| compound | symmetry | system | functional | result | lab value |
|---|---|---|---|---|---|
| YCd2Ge2 | P-3m1 | - | WC | density of states within about 0.2 eV of the Fermi level 0.362 states/eV per atom | - |
| half-Heusler MnNiSb | - | - | TPSS | density of states within about 0.2 eV of the Fermi level 0.236 states/eV per atom; mean Fermi velocity 8.353 10⁵ m/s; spin polarisation near the Fermi level 94.98 %; largest spin moment on one atom 3.690 μB | ordered moment 3.85 μB (half-Heusler, for Mn, spin moment only, XMCD sum rules) |
| SnCuO2 | I4mm | - | LDA (VWN) | density of states within about 0.2 eV of the Fermi level 0.572 states/eV per atom; mean Fermi velocity 3.021 10⁵ m/s | - |
| HfTe2 | P-3m1 | -4.5% uniaxial strain along [1-100] | LDA+SOC | density of states within about 0.2 eV of the Fermi level 0.352 states/eV per atom; mean Fermi velocity 5.232 10⁵ m/s | - |